First-principles data

Task: estimate the r2SCAN result for the (211) facet of CsCl-type IrGa.
Answer: specific surface energy 1.37 J m⁻²

Q: What does HSE (25% exact exchange in Si, 33% in Ge) defect energies with mass action give for germanium (dopant: gallium, concentration: 10^20.48 atoms/cm³, growth temperature: 900 °C)?
A: The log10 hole carrier concentration (cm-3) is 20.48.

Q: What does HSE06 give for P2 S6 Zr1 in P42/m, tetragonal?
A: The computed bandgap energy is 2.50 eV.

Task: estimate the r2SCAN result for Ge3 Nb3 Ti2 in Cmcm, orthorhombic.
Answer: volume per atom 16.3 Å³ per atom

Q: What does r2SCAN give for Au1 Ga1 Pt2 in P4/nmm, tetragonal?
A: The computed bandgap energy is 0.00 eV.

Task: estimate the r2SCAN+rVV10 result for CeB2C in R-3m.
Answer: formation energy per atom -0.61 eV atom⁻¹

Task: estimate the r2SCAN+D4 result for GeSe in P-3m1.
Answer: formation energy per atom -0.15 eV atom⁻¹
When GeSe (Pnma) is measured, the formation enthalpy is -50.3 kJ/mol (298.15 K, fluorine combustion calorimetry).

Q: What does r2SCAN+rVV10 give for Cl2 S2 W1 in C2/m, monoclinic?
A: The total magnetic moment per atom is 0.00 μ_B/atom.

Q: What does our DFT code (PBE) give for NbN-gated GaN with a 12-monolayer nitride barrier (layer sequence 7×Al, 1×In, 4×Al) and In in channel monolayer 3 at strain ε = +0% (remark: planes in order from the GaN)?
A: The two-dimensional carrier density n2D is 15.0 10¹²/cm², the lowest buckling distance among the nitride planes is 0.57 Å, the 2DEG depth is 5.91 Å and the subband level spacing ΔE_sub is 0.817 eV.

Q: What does r2SCAN give for the (110) facet of B2 Ba1 Rh2 in Fddd, orthorhombic?
A: The work function Φ is 3.33 eV.

Q: What does VASP (HSE06, coarse mesh) give for AlIn3As4 at +2% strain?
A: The radiative coefficient B is 0.825 10⁻¹⁰ cm³/s, the log10 of the direct hhe Auger coefficient is -28.09 cm⁶/s and the height of the lowest side valley (X or L) is 0.820 eV.

Task: estimate the r2SCAN+rVV10 result for the (001) facet of Cl3 Cu1 O2 Y2 in P21/m, monoclinic.
Answer: specific surface energy 0.14 J m⁻²

Task: estimate the r2SCAN result for N12 O1 P6 Zn4 in I-43m, cubic.
Answer: shear modulus G 91 GPa and modulus of elasticity 232 GPa

Q: What does r2SCAN give for C3 Mg2 N3 Zr5 in R3m, rhombohedral?
A: The formation energy per atom is -1.25 eV atom⁻¹.

Task: estimate the VASP (PBEsol with hybrid band edges) result for Zn-doped (10^19.5 cm⁻³) GaAs alloyed with 50% GaSb and grown at 550 °C with an anion share of 0.3.
Answer: log10 hole carrier concentration (cm-3) 19.50, decimal logarithm of the compensation charge density in cm⁻³ 15.09, log₁₀ solid solubility (cm⁻³) 19.58 and solute supersaturation Δμ -0.0294 eV

Q: What does RPBE give for the (111) facet of Pt3 U1 in Pm-3m, cubic?
A: The RPBE adsorption energy of H is -0.03 eV, the CO adsorption energy using the revised PBE functional of Hammer, Hansen and Nørskov is -0.80 eV and the RPBE adsorption energy of H relative to that of CO is 0.77 eV.